Calculated properties

1. Ba₃Lu₂MoO₉ in P-3m1: DFT-r2SCAN shear modulus 82 GPa, Young's modulus 206 GPa
2. zinc tantalate in P4₂/mnm: the Bethe-Salpeter equation for an X-ray absorption spectrum (on r2SCAN's bands) (remark: at one of O's 2 sites) cross-section at the first peak of the O K edge by the Bethe-Salpeter equation 1.94 Mb
3. Fe2O(SO4)2 in C2/m: r2SCAN+U density 3.42 g/cm³, energy above competing phases 5 meV/atom
4. Bi5Ti2O12 in C2/m: DFT-r2SCAN energy of formation -1.87 eV/atom
5. Bi2MgTiO6 in R3: DFT-r2SCAN volume 12.6 Å³/atom
6. Sc₄Sb₃Te in Pm-3m: r2SCAN+rVV10 bulk modulus 73 GPa
7. TlPb3Se4 in Pm-3m: r2SCAN+rVV10 bulk modulus 53 GPa
8. TiMoAs₂ in P-3m1: Meep, on r2SCAN wire-grid extinction ratio at 365 nm 25.5 dB, wire-grid transmittance at 365 nm 65 %
9. MgZnO₂ in Pna2₁, (100)-oriented surface: DFT-r2SCAN surface energy 1.30 J/m2
10. BiInSe₃ in R3m, temperature: 600, bands: hse06, doping: 19: Boltzmann transport at a constant relaxation time (r2SCAN's bands fitted to HSE06's, with spin-orbit coupling) Seebeck coefficient with 10¹⁹ holes per cm³ at 600 K from the bands alone 299 μV/K, conductivity mass with 10¹⁹ holes per cm³ at 600 K 0.46 mₑ, complexity factor with 10¹⁹ holes per cm³ at 600 K 1.2, peak power factor with holes at 600 K for 10 fs 18.6 μW/(cm K²), peak power factor with holes at 600 K for 10 fs along the best axis 29.6 μW/(cm K²), ratio of the best axis's peak power factor with holes at 600 K to the worst axis's at that doping 3.0
11. TlSe-type thallium indium ditelluride: DFT-r2SCAN energy of formation -0.49 eV/atom
12. Ag₂SiSe₃ in Cc, (021)-oriented surface: DFT-r2SCAN surface energy 0.32 J/m2